Computed values

Within ωB97X-D3(BJ), gaseous GeH2Et (name: ethyldihydridogermanium) is found to have a Hirshfeld charge on the Ge atom of 0.20 e, a Hirshfeld charge on each lone H on the central Ge of -0.07 e, a Hirshfeld charge on the ethyl ligand of -0.07 e, a Hirshfeld spin population on the Ge atom of 0.79, a Hirshfeld spin population on each lone H on the central Ge of 0.05 and a Hirshfeld spin population on the ethyl ligand of 0.11.